Calculations on a single Ru adatom on Pt(111) with both in-plane lattice constants reduced by 3% with transition-state theory on PBEsol with r2SCAN+rVV10's prefactor (remark: not checked against measurements) yield a hopping rate per path in the easiest direction at 25 °C of 3.3e+09 s⁻¹, a hopping rate per path in the easiest direction at 100 °C of 1.2e+10 s⁻¹ and a hopping rate per path in the easiest direction at 250 °C of 5.7e+10 s⁻¹.